## orthorhombic TiNiSi [Pnma, No. 62], neutral Ni-on-Si antisite defect, 24-atom cell
DFT-PBEsol results
density of states within about 0.4 eV of the Fermi energy: 0.696 states/eV per atom

## Ge2SnTe4 [C2/m, No. 12], (110) surface plane, 15.5 Å film
MS1 results
WF: 4.83 eV

## SrRh2Zn2 [I4/mmm, No. 139], (100) surface plane, 4.3 Å film
DFT-r2SCAN results
E_surf: 1.14 J/m2

## Cu2CdSiS3Se [Cm, No. 8]
r²SCAN-L results
electron effective mass m*: 0.18 m_0

## ZrPtGe [Pnma, No. 62]
WC results
remark: doubtful: the average over energy may be far from the value at the Fermi level itself, and can even change the other way
density of states within about 0.4 eV of the Fermi energy: 0.298 states/eV per atom

## Hf2WCr3 [R-3m, No. 166], Hf-site Zr, 25% Zr
PBEsol+DMFT results
largest long-lived d-shell local moment in the paramagnetic state: 0.172 μB
largest instantaneous d-electron local moment: 2.045 μB

## Nb3WC4 [R-3m, No. 166], (11-20) surface plane, 6.3 Å film
DFT-HSE06 results
WF: 4.07 eV

## Ag3AuO4 [P-1]
DFT-PBEsol results
remark: doubtful: it relaxed to a cell whose proportions differ from the given one's by over 8%
density of states within about 0.4 eV of the Fermi energy: 0.352 states/eV per atom
formation energy referenced to the C2/c phases of AuO and AgO: -6.382 meV/atom